compound	space group	system	theory	remark	result
diamond cubic Si	No. 227	molybdenum at a substitutional site, charge -1, spin 1/2, about D2d symmetry, nucleus: Si with 4 Si at 2.35 to 2.36 Å, 7.71 Å from the atom with the most spin, mean of 4 alike	DD-PBE0 on HSE06 geometries	the isotropic part lacks core polarization	²⁹Si isotropic hyperfine coupling constant -2.23 MHz; ²⁹Si dipolar hyperfine coupling T (A∥ = a_iso + 2T) -0.14 MHz
Si3N4 on (001)-oriented Si	-	Si atom (bonded to 1 H at 1.48 Å and 3 Si at 2.31 to 2.34 Å; bonded to the added H; 5.4 Å into the Si from the interface) at a Si vacancy with added 2 H (charge -1; spin moment 1 μB; 4.3 Å into the Si from the interface) in a stack	HSE06 ΔSCF	atoms' shifts narrowly missed their lab check; one small model of the interface; the mean of any spin-split line; the frozen core made Si's shifts 12% too large in test molecules	Si 2p core-level shift relative to the same atom in the defect-free structure -0.43 eV
dissociative electron capture by gaseous TeH(CF3) to form the TeH⁻ anion and neutral CF3	-	-	ωB97M-V//ωB97X-D3(BJ)	not checked against measurements	reaction threshold energy from thermochemistry at 0 K 0.21 eV
electron-impact dissociative attachment of GeF2Cl2 gas forming GeFCl2 and F⁻	-	-	r2SCAN-D4//ωB97X-D3(BJ)	not checked against measurements	reaction threshold energy from thermochemistry at 0 K 1.78 eV
AlBr3 adsorbed on W(110)	-	-	rev-vdW-DF2	a pose with a barely broken bond is lower; some starts fell apart, so it may be short-lived	ZPE change on adsorption 0.01 eV; Bader net charge Q_ads -0.32 e; work function change upon adsorption at one adsorbate per 1.14 nm² -0.25 eV; largest harmonic frequency of the adsorbed species 373 cm-1
amorphous Al2O3 with 7.2 OH per nm²	-	full inhibitor layer of trimethylamine (bound by NMe3 → NMe3*), 1.11 nm² cell, 0.9 molecules per nm²	transition-state theory on rev-vdW-DF2//r2SCAN+rVV10	r2SCAN+rVV10 missed its lab check on layers' densities and losses; another form might fill its gaps; one patch of a glass that a learned potential made; the slab has a lower form; this layer may not form	log10 of the first-order rate constant for molecular desorption in s⁻¹ at 150 °C 3.9; log10 of the first-order rate constant for molecular desorption in s⁻¹ at 250 °C 6.5; log10 of the first-order rate constant for molecular desorption in s⁻¹ at 350 °C 8.2; log10 of the first-order rate constant for molecular desorption in s⁻¹ at 450 °C 9.4
Ru_Si in Mo3Si(110) (Si-terminated, top-plane site)	-	-	r2SCAN+rVV10 on rescaled rev-vdW-DF2 geometries	the same calculation in rev-vdW-DF2 missed its lab check on pure metals	substitutional energy of Ru at the Si site (μ_Ru and μ_Si from the pure solids) 2.56 eV; E_seg (vs. equivalent site 3.2 Å deep, negative when this site is preferred) 0.64 eV
the reaction Ru(CH2CHCHCH2)* + O* → Ru(CH2CHCCH2)* + OH* on Ru(10-15)	-	-	rev-vdW-DF2	this method missed its lab check	activation barrier from reactants adsorbed at infinite separation 2.05 eV
free-standing (112) slab of tetragonal (P42/nmc) HfO2 with 8 cation layers	-	indexed on a 3.6 × 3.6 × 5.2 Å cell, 1×2 cell, bare	one-shot HSE06 on r2SCAN+rVV10 orbitals and geometries	not checked against measurements; it may have no barrier to the lower form; only metastable	E_surf (mean of both faces) 1.64 J/m^2; E_rel (reference: bulk monoclinic P21/c) 621.5 meV per cation
rock-salt MgO	-	boron replacing magnesium, charge -1, atom: B with 1 O at 1.36 Å, part of the defect	r2SCAN ΔSCF	such values missed their lab check, which had only other elements	ΔEB(B 1s) relative to B_Mg (q = +1) -4.14 eV; initial-state contribution to the B 1s core-level shift relative to substitutional B on the Mg site in charge state +1 -3.56 eV; final-state component of the B 1s CLS (vs. B_Mg with q = +1) -0.58 eV
O_i near the a-HfO2/a-In3GaZn2O8 interface	-	5.8 Å into the amorphous In3GaZn2O8 from interface 2, bonded to 1 O at charge +2, bonded to 1 Ga + 2 In + 1 Zn at charge -2	TASK	one site in one model; includes a wider rearrangement of the stack; the defect moves or rebonds away from this site; not converged with the cell's size; the same calculation in HSE06 missed its lab check	defect effective U parameter centered on charge state +1 -1.26 eV
gaseous RuCpEt⁻	-	doublet, anion of: (cyclopentadienyl)(ethyl)ruthenium	PBE0-D3(BJ)//ωB97X-D3(BJ)	-	ΔE_elec (quartet − doublet) 0.56 eV
polar orthorhombic (Pca21) ZrO2 with Sr on 3.12% of the cation sites and compensating vacancies on 1.56% of the O sites	-	clamped to the polar phase's (111) plane at -3% biaxial strain, in its own lowest orientation, one quasi-random Zr31SrO63 cell	HSE06 on r2SCAN+rVV10 geometries	not checked against measurements	total energy difference with respect to the Pca2_1 ferroelectric film -0.4 meV per formula unit
amorphous SiO2 with 4.1 OH per 100 Å² of surface	-	reaction O-H* + WCl5 → O-WCl4* + HCl at a full inhibitor layer of bis(dimethylamino)dimethylsilane (bound by SiMe2(NMe2)2 + H* → SiC4H12N* + C2H7N; 2.1 per nm²), 1.45 nm² cell, gas at 10 Pa	transition-state theory on HSE06-D3(BJ)//r2SCAN+rVV10	not checked against measurements; an unconfirmed saddle; one patch of a glass that a learned potential made; the slab has a lower form; with estimated vibrations	Arrhenius activation energy of the reaction from the adsorbed state at 400 °C 1.14 eV; log10[k(400 °C)/s⁻¹] for the adsorbed precursor state reacting 4.7; log10 of the reverse rate constant in s⁻¹ at 400 °C 11.5; log10 γ (γ = reaction probability per collision) at 400 °C -5.1
O_i defect in amorphous Ga-Zn oxide, cation ratio Ga:Zn = 1:1	-	charge -1, with O bonded to Zn at 2.00 Å, Zn at 2.10 Å, Zn at 2.22 Å	DFT (r2SCAN)	a learned potential made the glass	Bader charge q_Bader of that O -0.83 e
Mo1 Si2	No. 139	boron replacing silicon	DFT (r2SCAN)	not checked against measurements	relative formation energy of B (most stable site = 0) under extreme Mo-rich conditions, at which a native defect forms at no energy cost 0.00 eV; relative formation energy of B (most stable site = 0) under extreme Si-rich conditions, at which a native defect forms at no energy cost 0.90 eV; E_f − E_f,min for B sites at mid-range chemical potentials 0.00 eV